Computed values

According to RPA, on RPBE's structures, Fe₃Pt₄Ga(001) surface (space group Pmmm) (sites: 1) has a N adsorption energy (RPA) of 0.51 eV, an O adsorption energy (RPA) of 0.67 eV and a ΔΔE_ads(N − O) at the RPA level of -0.16 eV.